Simulation summary

## Ba3Cu2Sb4 (barium copper antimonide) [C2/m]
r2SCAN+rVV10 results
volume-specific absorption cross-section σ_abs/V of a small sphere in H₂O (400–700 nm): 12 μm²/μm³
volume-specific absorption cross-section σ_abs/V of a small sphere in H₂O (700–1350 nm): 7.4 μm²/μm³

## Ba-Ag-Au compound Ba2AgAu2 [C2/m]
r2SCAN results
5p-projected electron count per Ba site in the occupied bands: 6.0
Ba 5p-band center vs. EF (occupied states): -14.23 eV
4d-projected electron count per Ag site in the occupied bands: 9.9
Ag 4d-band center vs. EF (occupied states): -5.00 eV
5d-projected electron count per Au site in the occupied bands: 9.8
Au 5d-band center vs. EF (occupied states): -4.47 eV

## Zr2FePdSb2 [I-42d]
r2SCAN results
ab-plane hole mass: 1.3 m₀
hole eff. mass (c direction): 9.2 m₀

## Ca-Ag-Bi compound Ca6Ag5Bi [Immm]
r2SCAN results
Bi-site Vzz: -6.01 ×10²¹ V/m²
asymmetry parameter η of the Bi EFG tensor: 0.52
absolute value of eQV_zz/h at the bismuth nucleus: 61.3 MHz
position of the highest-frequency peak in the bismuth NQR spectrum: 9.99 MHz

## URbOCl4 [C2/m]
r2SCAN+rVV10 results
max. atomic-sphere spin moment ms: 0.92 Bohr magnetons

## Ca4CN4 [Pnma]
r2SCAN shifted to the HSE06 gap results
index of refraction along a at a wavelength of 589 nm: 2.32
refractive index n along [010] at λ = 589 nm: 2.16
RI at 589 nm (along c): 2.27

## Am3CmZr4O14 [R-3m]
HSE06 results
calculated direct band gap: 3.12 eV

## Cu4Ge [Imma]
r2SCAN results
intensity reflection coefficient at 450 nm: 53 %
intensity reflection coefficient at 550 nm: 64 %
intensity reflection coefficient at 633 nm: 69 %
intensity reflection coefficient at 650 nm: 69 %

## Mg2ScTaO6 (magnesium scandium tantalum oxide) [R3]
r2SCAN shifted to the HSE06 gap results
long-wavelength index of refraction: 1.94
ε∞: 3.76
refractive index at a wavelength of 589 nm: 1.97
static electronic birefringence: 0.041
optical birefringence at 589 nm: 0.044
Abbe number Vd: 41

## Al2InPt2PdZr3 [Amm2]
r2SCAN results
avg. Bader vol. (Zr): 14.1 Å³
avg. Bader vol. (Pd): 26.5 Å³
avg. Bader vol. (Pt): 28.6 Å³
avg. Bader vol. (In): 19.9 Å³
avg. Bader vol. (Al): 9.4 Å³

## Ba9Nb10O30 (barium niobium oxide) [P-1]
r2SCAN results
elastic constant C24: -0.1 GPa
elastic constant C25: -0.1 GPa
elastic constant C26: -16.5 GPa
elastic constant C34: -0.2 GPa
elastic constant C35: -0.2 GPa
elastic constant C36: -0.1 GPa

## La6InTe5 (lanthanum indium telluride) [C2/m]
r2SCAN+rVV10 results
elastic constant C46: 23.3 GPa